At the r²SCAN level, Ta3W [P4/mmm, No. 123] shows a bulk modulus B of 226 GPa. At the LAK level, BeSiP2 [I-42d, No. 122] shows a formation energy of -0.45 eV per atom. At the r²SCAN+rVV10 level, caesium sulphide (Cs2S) [P6_3/mmc, No. 194] shows a density of 3.75 g/cm³, an energy above the lowest-energy combination of other phases of 199 meV/atom and a cohesive energy of 2.62 eV per atom. Measurements on Cs2S (Pnma) find a density of 4.19 g/cm³ (direct density measurement) and a cohesive energy of 191 kcal/mol (298 K). According to r²SCAN, Mn4Rh3Pt [P4/mmm, No. 123] has a formation energy of -0.50 eV per atom. According to r²SCAN, Ti4CoIr [F-43m] has a theoretical Eg (direct) of 0.21 eV. According to r²SCAN+U+rVV10, AuVCl6 [P21/c] has a net magnetization of 0.00 μB per atom. At the r²SCAN level, Cd3Cr9TeS15 [P1] shows a bulk modulus B of 85 GPa. According to r²SCAN, hexagonal MnNiGe has an atomic volume of 13.1 Å³/atom. At the a learned potential, on a structure that the potential relaxed and DFT didn't level, HgCd3Si4Sb8 [P-4, No. 81] shows a volume after relaxation with a machine-learning interatomic potential instead of DFT of 29.29 Å³/atom, a MLFF formation energy E_form of the MLFF-optimised structure without DFT re-optimisation of 0.061 eV per atom and a MLP-predicted formation energy with respect to competing phases for a structure relaxed by the MLP only, without DFT of 89 meV/atom. At the r²SCAN level, V4Fe8Ga3Si [Pm-3m, No. 221] shows an atomic volume of 11.9 Å³/atom. According to r²SCAN, the (10-17) surface plane of NaCrSe2 [R-3m, No. 166] has a γ_surf of 0.52 J m-2. According to r²SCAN, Sr2OTe [I-42d] has a net magnetization of 0.00 μB per atom. At the r²SCAN+rVV10 level, Zn2CrS4 [Pnnm, No. 58] shows a theoretical electronic band gap of 0.23 eV. At the r²SCAN level, FeBe3 [P3m1, No. 156] shows an atomic volume of 8.5 Å³/atom. At the r²SCAN level, WNiCu2 [Pm, No. 6] shows a density of 12.41 g/cm³, an energy above the lowest-energy combination of other phases of 56 meV/atom, a cohesive energy of 5.07 eV per atom and a total density of states (TDOS) at EF of 0.47 per eV per atom. At the r²SCAN+rVV10 level, Li2HgTe2 [I-42d, No. 122] shows a formation energy of -0.69 eV per atom. At the r²SCAN level, Ti3VFe2C [Fd-3m] shows an atomic volume of 13.0 Å³/atom. At the r²SCAN level, CaMn3Ge [I4/mmm] shows a density of 4.89 g/cm³, an energy above the lowest-energy combination of other phases of 9 meV/atom, a cohesive energy of 3.49 eV per atom and a total density of states (TDOS) at EF of 0.29 per eV per atom. According to r²SCAN+DMFT at 600 K with a fixed double counting, iron trialuminide (FeAl3) [P4/mmm, No. 123] (double counting: fixed, bands: r2scan, kelvin: 600) has a minimum of the magnetic-ion character at the VBM and at the CBM (DMFT, 0 if gapless or if the gap is set by a wide band) of 0.00 %. According to r²SCAN, MgB2C6 [P2_1/c, No. 14] (element: C) has a mean screening shift of the C 1s core level of -0.22 eV. At the r²SCAN level, Th2PON [P3m1, No. 156] shows a formation energy of -2.57 eV per atom. According to r²SCAN, Mg2Fe2O5 [P-3m1] has a bulk modulus B of 96 GPa. At the r²SCAN+rVV10 level, wurtzite MgSe [P63mc] (no spin) shows an atomic volume of 26.1 Å³/atom. According to HSE, AgCu2AsS4 [Pmn2_1, No. 31] has a theoretical electronic band gap of 1.31 eV. According to r²SCAN, TaV2In [P4_2/mmc, No. 131] has an atomic volume of 17.2 Å³/atom. At the r²SCAN level, TiFeBe4 [P-6m2, No. 187] shows a net magnetization of 0.00 μB per atom. According to r²SCAN, Ce3EuErN5 [P2_1/m, No. 11] has a density of 8.47 g/cm³, an energy above the lowest-energy combination of other phases of 24 meV/atom and a total density of states (TDOS) at EF of 0.88 per eV per atom. According to r²SCAN, the (01-12) surface plane of Hf2Nb2Mn6GaAl [R3m, No. 160] has a γ_surf of 2.08 J m-2. At the r²SCAN level, Zr2Nb6Fe11 [P-6m2, No. 187] shows a largest local moment of 2.63 μB, a saturation magnetic polarisation Js of 0.92 T, a magnitude of the spin polarization at the Fermi level of 15 % and a min(E_non-FM) − EFM of 4 meV per magnetic atom. According to r²SCAN, MoNi2Si2 [Pbcm, No. 57] has a formation energy of -0.45 eV per atom. According to r²SCAN, InTaF3 [P-1, No. 2] has a formation energy of -2.46 eV per atom. According to r²SCAN+DMFT at 600 K with a fixed double counting, paramagnetic, Mn2Co3Ga [P6_3/mmc, No. 194] (double counting: fixed, bands: r2scan, kelvin: 600) has an energy gap from paramagnetic DMFT of 0.0 eV, a largest long-lived local moment of the paramagnet along a single axis from dynamical mean-field theory of 3.58 μB and a maximum DMFT instantaneous local moment √⟨m_z²⟩ of 3.74 μB.